| compound | case | theory | remark | result |
|---|---|---|---|---|
| amorphous In-Zn oxide (In:Zn = 1:5) | O atom (neighbours Zn at 1.97 Å (which has 4 O), In at 2.07 Å (5 O), Zn at 2.08 Å (5 O)), defect-free, quenched sample 6, 1 eV broadening, energy scale calibrated to ZnO's measured peak | r2SCAN with half a core hole | such values missed their lab check; a learned potential made the glass | O K-edge absorption threshold (taken at a cross-section of 0.25 Mb) 530.92 eV; intensity-weighted mean energy of the O K-edge absorption (528–548 eV) 538.16 eV; X-ray absorption peak energy E_p (O K edge, 1st of 5 peaks) 533.5 eV; energy of the 2nd of 5 maxima in the oxygen K-edge X-ray absorption spectrum 535.5 eV; oxygen K-edge NEXAFS peak position (3rd peak out of 5) 537.8 eV; photon energy of the 4th of 5 absorption maxima at the oxygen K edge 539.3 eV |
| amorphous phase of In-Ga-Zn-O with 1:4:1 cation stoichiometry | O atom (of a hydroxyl; neighbours Ga at 1.84 Å (which has 5 O), Zn at 1.93 Å (4 O); H at 0.993 Å; 0.99 Å from the defect) at interstitial H (charge +1; as a hydroxyl; nearest metals Zn at 2.5 Å, Ga at 2.5 Å, Ga at 2.6 Å, Zn at 2.6 Å and Ga at 2.7 Å), broadened by 1 eV, energy scale aligned to the experimental peak of ZnO | LAK with a full core hole on r2SCAN geometries | such values missed their lab check; a learned potential made the glass | O K-edge absorption threshold (taken at a cross-section of 0.25 Mb) 534.06 eV; intensity-weighted mean energy of the O K-edge absorption (528–548 eV) 539.96 eV; photon energy hν of the single maximum in the O K-edge photoabsorption cross-section 539.1 eV |
| amorphous InGaZnO4 (cooled at 3 K/ps) | O atom (neighbours Ga at 1.89 Å (which has 5 O), Zn at 2.11 Å (5 O), In at 2.13 Å (6 O), In at 2.25 Å (6 O)), defect-free, quenched sample 8, 1 eV broadening, energy scale calibrated to ZnO's measured peak | r2SCAN with a full core hole | such values missed their lab check; a learned potential made the glass | O K-edge absorption threshold (taken at a cross-section of 0.25 Mb) 532.39 eV; intensity-weighted mean energy of the O K-edge absorption (528–548 eV) 538.52 eV; X-ray absorption peak energy E_p (O K edge, 1st of 2 peaks) 534.0 eV; energy of the 2nd of 2 maxima in the oxygen K-edge X-ray absorption spectrum 537.8 eV |
| Ga-Zn-O in the amorphous phase (Ga:Zn at. ratio 1:1) | O atom (neighbours Ga at 1.84 Å (which has 4 O), Ga at 1.85 Å (4 O), Ga at 2.01 Å (5 O)), pristine structure from quench run 4, 1 eV line broadening, absolute energy scale set by the measured peak of ZnO | LAK with a full core hole on r2SCAN geometries | such values missed their lab check; a learned potential made the glass | O K-edge absorption threshold (taken at a cross-section of 0.25 Mb) 532.97 eV; intensity-weighted mean energy of the O K-edge absorption (528–548 eV) 538.73 eV; X-ray absorption peak energy E_p (O K edge, 1st of 3 peaks) 535.1 eV; energy of the 2nd of 3 maxima in the oxygen K-edge X-ray absorption spectrum 537.9 eV; oxygen K-edge NEXAFS peak position (3rd peak out of 3) 540.5 eV |
| amorphous phase of In-Ga-Zn-O with 3:2:1 cation stoichiometry | O atom (neighbours Ga at 1.84 Å (which has 4 O), Zn at 2.11 Å (5 O), In at 2.18 Å (6 O), In at 2.20 Å (6 O)), pristine structure from quench run 5, 1 eV line broadening, absolute energy scale set by the measured peak of ZnO | r2SCAN with a full core hole | such values missed their lab check; a learned potential made the glass | O K-edge absorption threshold (taken at a cross-section of 0.25 Mb) 532.23 eV; intensity-weighted mean energy of the O K-edge absorption (528–548 eV) 538.44 eV; X-ray absorption peak energy E_p (O K edge, 1st of 2 peaks) 536.6 eV; energy of the 2nd of 2 maxima in the oxygen K-edge X-ray absorption spectrum 541.5 eV |
| In-Ga-O in the amorphous phase (In:Ga at. ratio 1:5) | O atom (neighbours Ga at 1.80 Å (which has 6 O), Ga at 1.82 Å (4 O)), pristine structure from quench run 5, 1 eV line broadening, absolute energy scale set by the measured peak of ZnO | r2SCAN with half a core hole | such values missed their lab check; a learned potential made the glass | O K-edge absorption threshold (taken at a cross-section of 0.25 Mb) 532.06 eV; intensity-weighted mean energy of the O K-edge absorption (528–548 eV) 538.98 eV; X-ray absorption peak energy E_p (O K edge, 1st of 4 peaks) 534.4 eV; energy of the 2nd of 4 maxima in the oxygen K-edge X-ray absorption spectrum 537.7 eV; oxygen K-edge NEXAFS peak position (3rd peak out of 4) 541.5 eV; photon energy of the 4th of 4 absorption maxima at the oxygen K edge 547.2 eV |
| amorphous phase of In-Ga-Zn-O with 1:2:1 cation stoichiometry | O atom (neighbours Ga at 1.83 Å (which has 4 O), Ga at 1.87 Å (4 O), Zn at 1.93 Å (4 O)), pristine structure from quench run 7, 1 eV line broadening, absolute energy scale set by the measured peak of ZnO | r2SCAN with a full core hole | such values missed their lab check; a learned potential made the glass | O K-edge absorption threshold (taken at a cross-section of 0.25 Mb) 533.09 eV; intensity-weighted mean energy of the O K-edge absorption (528–548 eV) 538.65 eV; X-ray absorption peak energy E_p (O K edge, 1st of 2 peaks) 535.5 eV; energy of the 2nd of 2 maxima in the oxygen K-edge X-ray absorption spectrum 543.8 eV |
| amorphous In-Ga-Zn oxide (In:Ga:Zn = 2:1:3) | O atom (of a hydroxyl; neighbours In at 2.12 Å (which has 4 O), In at 2.32 Å (5 O), In at 2.60 Å (6 O); H at 0.973 Å; 0.97 Å from the defect) at interstitial H (charge +1; as a hydroxyl; nearest metals In at 2.5 Å, In at 2.7 Å, In at 2.8 Å, Zn at 2.9 Å and Zn at 3.1 Å), 1 eV broadening, energy scale calibrated to ZnO's measured peak | r2SCAN with a full core hole | such values missed their lab check; a learned potential made the glass | O K-edge absorption threshold (taken at a cross-section of 0.25 Mb) 533.03 eV; intensity-weighted mean energy of the O K-edge absorption (528–548 eV) 538.88 eV; X-ray absorption peak energy E_p (O K edge, 1st of 2 peaks) 535.1 eV; energy of the 2nd of 2 maxima in the oxygen K-edge X-ray absorption spectrum 539.2 eV |
| amorphous phase of In-Ga-Zn-O with 4:1:1 cation stoichiometry | O atom (of a hydroxyl; neighbours In at 2.11 Å (which has 6 O), In at 2.29 Å (6 O), In at 2.38 Å (6 O); H at 0.980 Å; 0.98 Å from the defect) at interstitial H (charge +1; as a hydroxyl; nearest metals In at 2.4 Å, In at 2.6 Å, In at 2.7 Å, Ga at 2.8 Å and Ga at 2.8 Å), broadened by 1 eV, energy scale aligned to the experimental peak of ZnO | r2SCAN with half a core hole | such values missed their lab check; a learned potential made the glass; includes a lasting rearrangement of the glass | O K-edge absorption threshold (taken at a cross-section of 0.25 Mb) 533.20 eV; intensity-weighted mean energy of the O K-edge absorption (528–548 eV) 540.09 eV; X-ray absorption peak energy E_p (O K edge, 1st of 2 peaks) 534.8 eV; energy of the 2nd of 2 maxima in the oxygen K-edge X-ray absorption spectrum 540.8 eV |
| In-Zn-O in the amorphous phase (In:Zn at. ratio 1:3) | O atom (neighbours Zn at 1.92 Å (which has 4 O), Zn at 1.94 Å (4 O), Zn at 1.96 Å (4 O), Zn at 2.25 Å (5 O)), lower-energy rearrangement of defect-free quenched sample 5, with a broadening of 1 eV, photon energies calibrated to the peak measured for ZnO | r2SCAN with half a core hole | such values missed their lab check; a learned potential made the glass | O K-edge absorption threshold (taken at a cross-section of 0.25 Mb) 531.72 eV; intensity-weighted mean energy of the O K-edge absorption (528–548 eV) 538.93 eV; X-ray absorption peak energy E_p (O K edge, 1st of 3 peaks) 535.0 eV; energy of the 2nd of 3 maxima in the oxygen K-edge X-ray absorption spectrum 541.6 eV; oxygen K-edge NEXAFS peak position (3rd peak out of 3) 546.8 eV |
| amorphous In-Ga-Zn oxide (In:Ga:Zn = 1:1:2) | O atom (neighbours Ga at 1.87 Å (which has 4 O), Zn at 2.06 Å (5 O), In at 2.08 Å (5 O), Zn at 2.31 Å (5 O)), defect-free, quenched sample 8, 1 eV broadening, energy scale calibrated to ZnO's measured peak | r2SCAN with a full core hole | such values missed their lab check; a learned potential made the glass | O K-edge absorption threshold (taken at a cross-section of 0.25 Mb) 531.72 eV; intensity-weighted mean energy of the O K-edge absorption (528–548 eV) 538.42 eV; X-ray absorption peak energy E_p (O K edge, 1st of 4 peaks) 533.1 eV; energy of the 2nd of 4 maxima in the oxygen K-edge X-ray absorption spectrum 537.1 eV; oxygen K-edge NEXAFS peak position (3rd peak out of 4) 541.5 eV; photon energy of the 4th of 4 absorption maxima at the oxygen K edge 545.9 eV |
| In-Ga-O in the amorphous phase (In:Ga at. ratio 1:1) | O atom (neighbours Ga at 1.82 Å (which has 4 O), Ga at 1.86 Å (4 O), In at 2.15 Å (6 O)), pristine structure from quench run 5, 1 eV line broadening, absolute energy scale set by the measured peak of ZnO | LAK with a full core hole on r2SCAN geometries | such values missed their lab check; a learned potential made the glass | O K-edge absorption threshold (taken at a cross-section of 0.25 Mb) 532.42 eV; intensity-weighted mean energy of the O K-edge absorption (528–548 eV) 538.79 eV; X-ray absorption peak energy E_p (O K edge, 1st of 3 peaks) 534.4 eV; energy of the 2nd of 3 maxima in the oxygen K-edge X-ray absorption spectrum 536.1 eV; oxygen K-edge NEXAFS peak position (3rd peak out of 3) 539.1 eV |
| Ga-Zn-O in the amorphous phase (Ga:Zn at. ratio 1:5) | O atom (of a hydroxyl; neighbours Zn at 1.94 Å (which has 4 O), Zn at 2.08 Å (4 O), Zn at 2.12 Å (4 O); H at 0.967 Å; 0.97 Å from the defect) at interstitial H (charge +1; as a hydroxyl; nearest metals Zn at 2.4 Å, Zn at 2.6 Å, Zn at 2.6 Å, Zn at 2.6 Å and Zn at 2.7 Å), broadened by 1 eV, energy scale aligned to the experimental peak of ZnO | r2SCAN with half a core hole | such values missed their lab check; a learned potential made the glass | O K-edge absorption threshold (taken at a cross-section of 0.25 Mb) 533.76 eV; intensity-weighted mean energy of the O K-edge absorption (528–548 eV) 540.21 eV; X-ray absorption peak energy E_p (O K edge, 1st of 2 peaks) 538.1 eV; energy of the 2nd of 2 maxima in the oxygen K-edge X-ray absorption spectrum 545.0 eV |
| Ga-Zn-O in the amorphous phase (Ga:Zn at. ratio 2:1) | O atom (neighbours Ga at 1.79 Å (which has 4 O), Zn at 1.89 Å (4 O), Zn at 1.98 Å (4 O)), pristine structure from quench run 7, 1 eV line broadening, absolute energy scale set by the measured peak of ZnO | r2SCAN with a full core hole | such values missed their lab check; a learned potential made the glass | O K-edge absorption threshold (taken at a cross-section of 0.25 Mb) 532.30 eV; intensity-weighted mean energy of the O K-edge absorption (528–548 eV) 538.74 eV; X-ray absorption peak energy E_p (O K edge, 1st of 2 peaks) 534.0 eV; energy of the 2nd of 2 maxima in the oxygen K-edge X-ray absorption spectrum 536.1 eV |
| amorphous In-Ga-Zn oxide (In:Ga:Zn = 1:1:4) | O atom (neighbours Ga at 1.91 Å (which has 4 O), Ga at 1.98 Å (4 O), Zn at 2.03 Å (4 O), In at 2.29 Å (5 O); 3.05 Å from the defect) at an O vacancy (charge +2; the missing O was bonded to 2 In and 2 Zn; nearest metals Zn at 2.2 Å, Zn at 2.2 Å, Ga at 2.7 Å, In at 2.8 Å and In at 2.9 Å), 1 eV broadening, energy scale calibrated to ZnO's measured peak | r2SCAN with half a core hole | such values missed their lab check; a learned potential made the glass | O K-edge absorption threshold (taken at a cross-section of 0.25 Mb) 532.32 eV; intensity-weighted mean energy of the O K-edge absorption (528–548 eV) 538.94 eV; X-ray absorption peak energy E_p (O K edge, 1st of 3 peaks) 535.8 eV; energy of the 2nd of 3 maxima in the oxygen K-edge X-ray absorption spectrum 539.0 eV; oxygen K-edge NEXAFS peak position (3rd peak out of 3) 540.8 eV |
| amorphous In-Ga-Zn oxide (In:Ga:Zn = 2:3:1) | O atom (neighbours Ga at 1.92 Å (which has 4 O), Ga at 2.15 Å (5 O), In at 2.17 Å (5 O), In at 2.26 Å (6 O)), defect-free, quenched sample 7, 1 eV broadening, energy scale calibrated to ZnO's measured peak | r2SCAN with a full core hole | such values missed their lab check; a learned potential made the glass | O K-edge absorption threshold (taken at a cross-section of 0.25 Mb) 532.09 eV; intensity-weighted mean energy of the O K-edge absorption (528–548 eV) 538.60 eV; X-ray absorption peak energy E_p (O K edge, 1st of 4 peaks) 533.5 eV; energy of the 2nd of 4 maxima in the oxygen K-edge X-ray absorption spectrum 537.9 eV; oxygen K-edge NEXAFS peak position (3rd peak out of 4) 541.8 eV; photon energy of the 4th of 4 absorption maxima at the oxygen K edge 546.4 eV |